At the anisotropic Eliashberg theory in r2SCAN level, Ga3S4 (space group Fd-3m, #227) shows a superconducting transition temperature from anisotropic Eliashberg theory in r2SCAN, including any correction for spin-orbit coupling of 1.7 K. According to anisotropic Eliashberg theory in r2SCAN, Al3Sc4Li (space group Im-3m, #229) (spin-orbit: if heavy) has a superconducting transition temperature from anisotropic Eliashberg theory in r2SCAN, including any correction for spin-orbit coupling of 0.0 K.